PET-OMAD-S (machine-learned potential) run on Y3NiGa3Sn2 (P31m), neutral Sn vacancy, 27-atom cell, from the pure elements finished: formation energy = 1.59 eV
HSE run on ordered W₀.₂₅Mo₀.₇₅Se₁.₂₅Te₀.₇₅ (Pm), neutral W antisite on the Te site (site 3 of 3), 24-atom cell, from the pure elements (remark: doubtful: it includes the strain energy of another functional's geometry) finished: formation energy = 5.42 eV
r2SCAN-L run on MgGa₃ (Pm3̄m), neutral Ga interstitial, 32-atom cell, Ga-rich (remark: doubtful: it includes the strain energy of another functional's geometry) finished: formation energy = 0.86 eV
GGA-PBEsol run on CsScUSe5 (Cmcm), neutral Se vacancy (5-fold site), 32-atom cell, from the pure elements finished: formation energy = 0.49 eV
HSE run on ordered Mg₀.₅Zn₀.₅S₀.₇₅Se₀.₂₅ (Pm), neutral Se antisite on the S site (site 1 of 3), 32-atom cell, from the pure elements (remark: doubtful: it includes the strain energy of another functional's geometry) finished: formation energy = 0.23 eV
LDA run on ScSeCl, neutral missing Sc atom in a sheet, 36-atom cell, from the pure elements (remark: doubtful: it includes the strain energy of another functional's geometry) finished: formation energy = 7.64 eV
GGA-PBEsol run on Pb3SnSe4 (I4/mmm), neutral Se vacancy (next to 5 Pb and 1 Sn), 32-atom cell, from the pure elements (remark: doubtful: it includes the strain energy of another functional's geometry) finished: formation energy = 2.43 eV
MS-B86bl run on Chevrel-phase NaMo₆Se₈, neutral missing Mo atom, 30-atom cell, from the pure elements (remark: doubtful: it includes the strain energy of another functional's geometry) finished: formation energy = 2.48 eV
PET-OMat-S (machine-learned potential) run on Hf₆ZnGa₂ (P6̄2m), neutral Ga antisite on the Hf site (4-fold site), 27-atom cell, from the pure elements (remark: doubtful: it relaxed to a cell whose proportions differ from the given one's by over 8%) finished: formation energy = -0.12 eV
GGA-PBEsol run on In₃Ga₂Al₂As₇ (I4̄m2), neutral missing Al atom, 28-atom cell, from the pure elements finished: formation energy = 3.63 eV
GAM run on MoNi₈ (I4/mmm), neutral Mo antisite on the Ni site (next to 2 Mo and 10 Ni), 27-atom cell, Mo-rich (remark: doubtful: it includes the strain energy of another functional's geometry) finished: formation energy = 0.98 eV
GGA-PBEsol run on MgScAu₂ (Fm3̄m), neutral missing Mg atom, 64-atom cell, from the pure elements (remark: doubtful) finished: formation energy = 2.08 eV
GGA-PBEsol run on Mg3Rh3Ge (R-3m), neutral Mg vacancy, 28-atom cell, from the pure elements finished: formation energy = 2.51 eV
HSE run on BaPd₄SnP₂ (P4/mmm), neutral Pd antisite on the Sn site, 32-atom cell, from the pure elements (remark: doubtful: it includes the strain energy of another functional's geometry) finished: formation energy = 1.66 eV
GGA-PBEsol run on La2Zn3GaGe4 (P-4m2), neutral Zn-on-La antisite, 30-atom cell, from the pure elements finished: formation energy = 3.33 eV
r²SCAN run on La₁₂AlSn₃ (P4/mmm), neutral Ne interstitial defect, 32-atom cell, from the pure elements (remark: doubtful) finished: formation energy = 2.75 eV
HSE run on Sr₂LaNbN₄ (Pmn2₁), neutral La interstitial, 32-atom cell, from the pure elements (remark: doubtful: it includes the strain energy of another functional's geometry) finished: formation energy = 4.03 eV
r²SCAN run on Al₂B₂P₃Sb (R3m), neutral P antisite on the Al site (3-fold site), 32-atom cell, from the pure elements finished: formation energy = 2.75 eV
PET-OMAD-S (machine-learned potential) run on ordered WS₀.₂₅Te₁.₇₅ (Cm), neutral S interstitial, 24-atom cell, from the pure elements (remark: doubtful: it includes the strain energy of another functional's geometry) finished: formation energy = 1.07 eV
r²SCAN run on Ti₄CoPd (P4/mmm), neutral missing Ti atom (14-fold site), 24-atom cell, from the pure elements finished: formation energy = 2.46 eV
rVV10 run on Sn₂PtS₂Se₄ (P3m1), neutral missing Se atom (site 2 of 4), 36-atom cell, from the pure elements finished: formation energy = 0.97 eV
r²SCAN run on Ca₂Cu₄Si₃P (P4mm), neutral missing Cu atom (next to 2 P and 2 Si), 30-atom cell, from the pure elements finished: formation energy = 0.98 eV
SevenNet-l3i5 (machine-learned potential) run on Ge₃Si₄ (R3̄m), neutral missing Si atom (site 4 of 4), 42-atom cell, Si-rich finished: formation energy = 1.90 eV
r²SCAN run on SnGe11Si4 (P1), neutral Ge vacancy (site 11 of 11), 32-atom cell, from the pure elements finished: formation energy = 2.99 eV